Computed values

- Ni5CuGe2 [I4/mmm, #139], (101) face: the study of adsorption in HSE06+D4 (starting from r2SCAN's structures) (remark: on one of two sides that nearly tie) adsorption energy of H by HSE06+D4 -1.02 eV, adsorption energy of CH3 by HSE06+D4 0.01 eV, adsorption energy of H less that of CH3 by HSE06+D4 -1.03 eV
- NaSr2CrO4(SO4)(OH) [P3_121, #152]: GGA-PBEsol calculated least direct gap 2.13 eV
- RbSr3Nb8O16 [P21/m]: r²SCAN density 5.76 g/cm³, energy above competing phases 2 meV/atom, cohesive energy 6.49 eV/atom, states at Fermi level 0.08 per eV per atom
- thallium tungstate [Pnma, #62]: r²SCAN calculated least direct gap 3.98 eV